Calculated properties

At the r²SCAN+rVV10 level, Ag1 Al1 Sn1 Te4 (I-4, no. 82) shows a theoretical Eg of 0.8 eV.
According to optB88-vdW, In6As5Sb (Pmm2) has a theoretical Eg of 0.0 eV.
At the optPBE-vdW level, ordered Ba0.5Sr1.5H3Br (Cm, no. 8) shows a cell volume per atom of 19 Å³ per atom.
At the PET-OMAD-S (machine-learned potential) level, ordered W0.5Mo0.5Rh (P4/mmm, no. 123) shows an E_form of -0.2 eV atom⁻¹.